HfZrO$_{4}$ (P$\bar{1}$), W-on-Hf substitution, chemically ordered alloy, elemental reservoirs (Δμ$_{i}$ = 0 for all species) by r²SCAN with HSE06 band edges (remark: not checked against measurements) => formation energy with the Fermi level at midgap 5.08 eV, defect charge state q (E$_{F}$ at midgap) 2 e
L12 NbZn3 (Pm-3m) by RPBE (remark: not checked against measurements) => ρ₀λ product (constant mean free path approximation) 15.4 ×10⁻¹⁶ Ω m²
gas-phase formation of SiH$_{3}$I and HN(CH$_{3}$)$_{2}$ from SiH$_{3}$N(CH$_{3}$)$_{2}$ and HI by protonolysis by transition-state theory with Eckart tunneling on r²SCAN-D4//ωB97X-D3(BJ) (remark: the same calculation in ωB97M-V missed its lab check on rates; overstated, as the saddle lies below the reactants) => base-10 logarithm of the limiting high-pressure rate constant k$_{∞}$ in cm³ molecule⁻¹ s⁻¹ at 100 °C -11.0, base-10 logarithm of the limiting high-pressure rate constant k$_{∞}$ in cm³ molecule⁻¹ s⁻¹ at 200 °C -11.6, base-10 logarithm of the limiting high-pressure rate constant k$_{∞}$ in cm³ molecule⁻¹ s⁻¹ at 300 °C -12.0, base-10 logarithm of the limiting high-pressure rate constant k$_{∞}$ in cm³ molecule⁻¹ s⁻¹ at 400 °C -12.3
gas-phase ion-pair formation e⁻ + InMe(OMe)2 → InMe(OMe)⁺ + OCH3⁻ + e⁻ by PBE0-D3(BJ)//ωB97X-D3(BJ) (remark: not checked against measurements) => reaction threshold energy from thermochemistry at 0 K 8.06 eV
gaseous Mo(O2CH)2, name: bis(formato)molybdenum by binary-encounter-Bethe (BEB) theory on Hartree-Fock orbitals with an ωB97M-V threshold (remark: not checked against measurements; Hartree-Fock's electronic state may differ from DFT's) => electron-impact ionisation rate coefficient for Maxwellian electrons at kT = 2 eV 2.4e-16 m³/s, electron-impact ionisation rate coefficient for Maxwellian electrons at kT = 3 eV 1.9e-15 m³/s, electron-impact ionisation rate coefficient for Maxwellian electrons at kT = 5 eV 1.3e-14 m³/s, electron-impact ionisation rate coefficient for Maxwellian electrons at kT = 10 eV 7.5e-14 m³/s
H-passivated GaP(001) with a 2×2 reconstruction, reaction GaCH3(g) + H* → GaH(CH3)* (insertion in a surface bond) at a surface P atom, 1 H atom per dimer, A$_{cell}$ = 1.18 nm² by ωB97M-V//r²SCAN+rVV10 (remark: not checked against measurements) => adsorption energy before reaction (negative if bound) -0.50 eV, energy change on going from the separated reactants to the product -1.48 eV
gaseous SnF4(PH3), name: tetrafluoro(phosphine)tin by ωB97X-D3(BJ) => net Hirshfeld charge on the Sn atom 0.77 e, Hirshfeld charge per F atom -0.28 e, sum of Hirshfeld atomic charges over the phosphine ligand 0.36 e
single Ta atom on free-standing 1H-MoS$_{2}$ monolayer with a double O_S substitution at one S column, at the site with the largest binding energy by r²SCAN+rVV10 (remark: a lower state that displaces an atom of the sheet isn't counted) => total spin moment of the cell 1 μB
amorphous Ta$_{2}$O$_{5}$ with 4.7 OH/nm², bis(cyclopentadienyl)dimethylhafnium adsorbed, 1.27 nm² surface unit cell by r²SCAN+rVV10 (remark: one patch of a glass that a learned potential made; the slab has a lower form) => change in the cell's dipole moment on adsorption (positive if its positive end points outward) 0.13 e Å, ZPE correction to the adsorption energy 0.08 eV, entropy change on adsorption (harmonic approximation, 250 °C, 1 bar) -207 J/(mol K)
gas-phase fragmentation reaction [RuH(PF$_{3}$)$_{2}$]⁺ → [PF$_{3}$]⁺ + RuH(PF$_{3}$) by ωB97M-V//ωB97X-D3(BJ) (remark: not checked against measurements) => dissociation energy D_0 5.78 eV
reaction AsOF$_{2}$(g) + e⁻ → AsOF(g) + F⁻(g) by CCSD(T)//ωB97X-D3(BJ) (remark: not checked against measurements) => reaction threshold energy from thermochemistry at 0 K -0.98 eV
O-transfer step from adsorbed CH$_{3}$N(C)CH$_{2}$CH(CH$_{2}$)O to the Ni(111) surface, CH$_{3}$N(C)CH$_{2}$CH(CH$_{2}$)O* → CH$_{3}$N(C)CH$_{2}$CHCH$_{2}$* + O* by r²SCAN+rVV10//rev-vdW-DF2 (remark: the same calculation in rev-vdW-DF2 missed its lab check) => energy barrier for the surface reaction from the adsorbed initial state 0.54 eV
Ru_5 on monolayer h-BN, most stable flat-lying geometry by r²SCAN+rVV10 => shortest Ru-Ru internuclear distance in the cluster 2.24 Å, shortest distance to a surface N atom 2.22 Å, overall charge state of the cluster from Bader charge analysis 0.46 e, net Hirshfeld spin moment of the cluster 1.8 μB, adhesion energy relative to the free cluster frozen in its supported geometry (positive = bound) 1.60 eV
am-Ga$_{2}$O$_{3}$, O atom (bonded to 3 Ga at 1.83 to 1.96 Å), quenched structure 3, no defects by LAK on r²SCAN geometries (remark: such values missed their lab check; a learned potential made the glass) => NQCC C_Q for ¹⁷O 5.40 MHz
InAs (F-43m) with C on 6.25% of the As sites (1.1×10²¹ cm⁻³), periodic array of neutral dopants, at the undoped r2SCAN+rVV10 lattice, no spin-orbit coupling by HSE06 on r²SCAN geometries (remark: this method missed its lab check) => calculated doping-induced band gap change between the host-like band edges -0.182 eV
clean TiN (100) facet, trimethylamine adsorbed, lateral cell area 1.16 nm², under 10 Pa of gas by transition-state theory on rev-vdW-DF2//r²SCAN+rVV10 (remark: not checked against measurements) => log10 of the equilibrium fractional coverage of the molecular (non-dissociated) precursor state at 250 °C, ignoring its reactions -4.3
F-transfer step from adsorbed Al(CH$_{3}$)F$_{2}$ to the W(110) surface, Al(CH$_{3}$)F$_{2}$* → Al(CH$_{3}$)F* + F* by optB88-vdW//rev-vdW-DF2 (remark: the same calculation in rev-vdW-DF2 missed its lab check) => energy barrier for the surface reaction from the adsorbed initial state 0.65 eV, apparent activation barrier, referenced to the gas-phase reactant -1.23 eV
the gas-phase dissociative ionization e⁻ + ScF3 → ScF2 + F⁺ + 2 e⁻ by ωB97M-V//ωB97X-D3(BJ) (remark: not checked against measurements) => reaction threshold energy from thermochemistry at 0 K 24.21 eV
H-covered 2×2 GaN(0001) with adsorbed N adatoms, reaction Ga(CH3)3(g) + H* → Ga(CH3)2* + CH4(g) (exchange with a surface group; the molecule's C atom bonds to the surface group's H atom, and the rest of the molecule stays on the surface) at a surface N adatom, surface cell area 1.05 nm² by transition-state theory on ωB97M-V//r²SCAN+rVV10 (remark: not checked against measurements; a lower path may exist) => decadic logarithm of the rate per available site in 1/s, from the gas phase over the barrier, at 1 Torr and 700 °C -2.9, decadic logarithm of the rate per available site in 1/s, from the gas phase over the barrier, at 1 Torr and 900 °C -2.2, decadic logarithm of the rate per available site in 1/s, from the gas phase over the barrier, at 1 Torr and 1100 °C -1.7
amorphous phase of InGaZnO$_{4}$ (3 K/ps quench), O atom (bonded to 3 Ga and 1 Zn; 3.45 Å from the defect) at an O vacancy holding one H (charge -1; as H on metal; the missing O was bonded to 2 In and 1 Ga; nearest metals Ga at 1.7 Å, In at 1.8 Å, In at 2.2 Å, Ga at 3.3 Å and Zn at 3.5 Å) by r2SCAN (remark: such values missed their lab check; a learned potential made the glass; it may ionize in a larger cell; metals trap two of the electrons, and in HSE06 such forms are almost never as stable as charge +1) => NQCC C_Q for ¹⁷O 2.22 MHz, asymmetry η$_{Q}$ of the quadrupole coupling tensor 0.43
the reaction CH3CH2CH2* → CH3CH2CH* + H* on Si-terminated NiSi2(111) by optB88-vdW//rev-vdW-DF2 (remark: the same calculation in rev-vdW-DF2 missed its lab check) => energy barrier for the surface reaction from the adsorbed initial state 1.82 eV
solution-phase reaction Sn(OH)$_{2}$(CH$_{3}$)(OSn(OH)$_{2}$(CH$_{3}$)) + CH$_{3}$COOH = Sn(OH)$_{2}$(CH$_{3}$)(OC(O)(CH$_{3}$)) + Sn(OH)$_{3}$(CH$_{3}$) (as written, in water), 1 M undissociated species in pure water, implicit solvent only by LC-ωPBE-D3(BJ)/SMD//B3LYP-D4 (remark: checked against only a few measurements) => reaction Gibbs energy Δ$_{r}$G at 25 °C -18.2 kJ/mol
substitutional N on the O site in amorphous In-Ga-O (In:Ga = 1:2), O site, original bond lengths 1.82 Å (Ga), 2.10 Å (In), 2.21 Å (In) by r2SCAN (remark: a learned potential made the glass; not checked against measurements, and a related check on crystals missed; one site in one model) => ε(-1/+1) − E$_{v}$ 0.71 eV
Si(100)-(2×1), with one Br on each dimer atom, one impact of a neutral 35 eV Ar atom, incident along the normal, aimed at a point 0.1 Å from the highest Si atom, on a line that passes 0.77 Å from Br 2.1 Å above the top and 0.10 Å from Si at the top, slab at 0 K, depths below the host's highest atom, negative above it by r²SCAN molecular dynamics (remark: one trajectory, not a mean) => projectile d$_{NN}$ (t = 1 fs) 3.85 Å, projectile d$_{NN}$ (t = 6 fs) 3.22 Å, projectile d$_{NN}$ (t = 11 fs) 2.60 Å, projectile d$_{NN}$ (t = 16.2 fs) 2.00 Å, projectile d$_{NN}$ (t = 22.2 fs) 1.57 Å, projectile d$_{NN}$ (t = 23.8 fs) 1.55 Å